DFT results

| formula | case | theory | remark | result |
|---|---|---|---|---|
| amorphous HfO2 sandwiched between TiN(001) electrodes with 5.2 additional O atoms/nm² | Cl on O's site (2.3 Å into the amorphous HfO2 from the electrode's outer plane; nearest its centre are Cl at 0.0 Å, Ti at 2.4 Å and Hf at 2.8 Å) in a stack | PBEsol on r2SCAN geometries | atoms' shifts narrowly missed their lab check; one small model of the interface; the stack has a lower, rebuilt form | defect-induced Ti 2p BE shift in the initial-state approximation (one atom, 2.4 Å from the defect center) 0.13 eV; defect-induced Hf 4f BE shift in the initial-state approximation (one atom, 2.8 Å from the defect center) 0.00 eV; defect-induced O 1s BE shift in the initial-state approximation (one atom, 2.8 Å from the defect center) 0.01 eV; defect-induced O 1s BE shift in the initial-state approximation (one atom, 2.9 Å from the defect center) 0.10 eV; defect-induced Hf 4f BE shift in the initial-state approximation (one atom, 3.0 Å from the defect center) 0.17 eV; defect-induced ΔEB(O 1s) (initial state, one atom 3.0 Å from the defect center, lower of 2 distinct values there) 0.03 eV |
| orthorhombic Hf0.5Zr0.5O2 between TiN(111) electrodes with 5.6 more O per nm² | O on N's site (1.1 Å into the electrode from the electrode's outer plane that the polarization points towards; nearest its centre are O at 0.0 Å, Ti at 2.1 Å and Ti at 2.1 Å) in a stack | PBEsol on r2SCAN geometries | atoms' shifts narrowly missed their lab check; one small model of the interface; the oxide has a head-to-head domain wall | defect-induced Ti 2p XPS binding energy shift in the initial-state approximation, averaged over 3 atoms located 2.1 Å from the center of the defect 0.03 eV; defect-induced ΔEB(Ti 2p) (initial state, one atom 2.2 Å from the defect center, lower of 2 distinct values there) 0.07 eV; mean initial-state Ti 2p core-level shift (CLS) in binding energy due to the defect for 2 atoms at 2.2 Å from its centre (higher in value of 2 inequivalent sets there) 0.14 eV; defect-induced O 1s BE shift in the initial-state approximation (one atom, 2.8 Å from the defect center) 0.00 eV; defect-induced O 1s BE shift in the initial-state approximation (one atom, 2.9 Å from the defect center) 0.05 eV; defect-induced N 1s core-level binding energy shift (initial-state approximation, mean of 5 atoms at 3.0 Å from the defect centre, lower-valued of 2 groups there) 0.05 eV |